PBEsol gives a (100)-oriented surface of Ag2CeYSe4 [No. 12] (film thickness 18.5 Å) an electron work function of 3.81 eV. RPBE predicts that a (110)-oriented surface of CaAl2C2 [No. 10] (film thickness 7.5 Å) has an electron work function of 3.18 eV. RPBE predicts that a (11-20)-oriented surface of La2AgCuSi2 [No. 187] (film thickness 6.4 Å) has an electron work function of 3.15 eV. revPBE gives a (100)-oriented surface of Ge2Si [No. 74] (d_slab = 7.9 Å, hydrogen termination) an ionization potential (IP) of 4.42 eV.